{"formula": "rhombohedral Ba3W2O9", "sg": "R-3c", "xc": "r²SCAN", "calculated density [g/cc]": 7.36, "energy relative to competing phases [meV atom⁻¹]": 0, "cohesive energy (E_coh) [eV per atom]": 6.32}
{"formula": "triclinic InTe5", "sg": "P-1", "xc": "r²SCAN", "calculated density [g/cc]": 5.10, "cohesive energy (E_coh) [eV per atom]": 2.40}